crystal & symmetry & case & functional & result & experiment \\
\hline
Ca2Co2O5 & Pbam & Zn substituting for Co, 1 in 8 & DFT-PBEsol & a-axis lattice constant 5.286 angstrom; b lattice parameter 10.12 angstrom; cell parameter along the c axis 3.677 angstrom; mean distance between the dopant and its 5 nearest neighbours 1.966 angstrom; relative variation of the volume per atom 1.338 % & - \\
KAlSeTe & Fmmm, No. 69 & - & DFT-PBE & a-axis lattice constant 6.793 angstrom; b lattice parameter 11.96 angstrom; cell parameter along the c axis 12.09 angstrom & - \\
MgCdZn2Se4 & Pm, No. 6 & - & DFT-PBEsol & a-axis lattice constant 7.090 angstrom; b lattice parameter 4.107 angstrom; cell parameter along the c axis 7.164 angstrom; conventional unit-cell parameter β 109.2 deg & - \\
Ta3CN2 & R32, No. 155 & bismuth-on-tantalum substitution, 1 out of 12 & DFT (r2SCAN) & a-axis lattice constant 5.205 angstrom; cell parameter along the c axis 8.739 angstrom; mean distance between the dopant and its 6 nearest neighbours 2.482 angstrom; relative variation of the volume per atom 3.645 % & - \\
Co & Fm-3m & - & DFT-PBE & a-axis lattice constant 3.516 angstrom; theoretical density 9.004 g/cm^3; avg. NN distance rNN 2.486 angstrom; average distance between Co and its 12 nearest neighbours 2.486 angstrom & a = 3.561 Å (cubic), density = 8.8 g/cm³ (fcc, 298 K) \\
zinc-blende BP & F-43m, No. 216 & - & DFT-PBE & a-axis lattice constant 4.548 angstrom & a = 4.538 Å (sphalerite, 298 K, low-temperature form) \\
shandite-type Co3Pb2S2 & R-3m & Al substituting for Pb (8-fold site), 12.5% Al & DFT (r2SCAN) & a-axis lattice constant 5.448 angstrom; cell parameter along the c axis 13.93 angstrom; mean distance between the dopant and its 8 nearest neighbours 2.715 angstrom; relative variation of the volume per atom -1.911 % & - \\
cubic ZrN & - & titanium-on-zirconium substitution, 1 out of 16 & DFT-PBE & a-axis lattice constant 4.578 angstrom; mean distance between the dopant and its 6 nearest neighbours 2.246 angstrom; relative variation of the volume per atom -1.144 % & - \\
Ni2AsBi & P-6m2, No. 187 & - & DFT (r2SCAN) & a-axis lattice constant 3.813 angstrom; cell parameter along the c axis 5.312 angstrom; theoretical density 9.965 g/cm^3; avg. NN distance rNN 2.480 angstrom; shortest interatomic distance 2.387 angstrom & - \\
ordered Ti0.5Zr0.5O2 & P-421m, No. 113 & - & DFT-PBE & a-axis lattice constant 4.775 angstrom; cell parameter along the c axis 6.247 angstrom; theoretical density 4.736 g/cm^3; avg. NN distance rNN 1.987 angstrom; shortest interatomic distance 1.948 angstrom & Ti0.5Zr0.5O2 (orthorhombic, Pbcn): density = 5.15 g/cm³ (theoretical density from unit cell) \\
V2CB & - & film, in (110) orientation,, approximately 8 Å thick, {100} in cubic notation & DFT-PBE & a-axis lattice constant 4.211 angstrom; b lattice parameter 4.229 angstrom; avg. NN distance rNN 2.045 angstrom; vertical distance between the top and bottom atoms 6.576 angstrom & - \\
1T-HfSe2 & P-3m1, No. 164 & phosphorus-on-selenium substitution, dopant: P, 5.56% & PBE+D3(BJ) & a-axis lattice constant 3.706 angstrom; cell parameter along the c axis 6.074 angstrom; mean distance between the dopant and its 3 nearest neighbours 2.527 angstrom; relative variation of the volume per atom -0.932 % & - \\
Fe3Ge2 & P-6m2, No. 187 & aluminum-on-iron substitution (next to 6 Fe and 5 Ge), dopant: Al, 5.56% & DFT-PBEsol & a-axis lattice constant 3.949 angstrom; cell parameter along the c axis 4.848 angstrom; mean distance between the dopant and its 11 nearest neighbours 2.492 angstrom; relative variation of the volume per atom 0.823 % & - \\
Cs4HFI2 & Cmmm & O substituting for F, 1 in 4 & DFT-PBE & a-axis lattice constant 12.44 angstrom; b lattice parameter 13.04 angstrom; cell parameter along the c axis 4.334 angstrom; mean distance between the dopant and its 4 nearest neighbours 3.034 angstrom; relative variation of the volume per atom 0.504 % & - \\
ordered Sn0.25Si0.75 & P-4m2, No. 115 & - & DFT-PBE & a-axis lattice constant 4.061 angstrom; cell parameter along the c axis 5.791 angstrom & - \\
ordered Si0.5Ge0.5 & R-3m, No. 166 & gallium-on-silicon substitution, 1 out of 14 & DFT (LDA) & a-axis lattice constant 3.897 angstrom; cell parameter along the c axis 19.20 angstrom; mean distance between the dopant and its 4 nearest neighbours 2.403 angstrom; relative variation of the volume per atom 0.516 % & - \\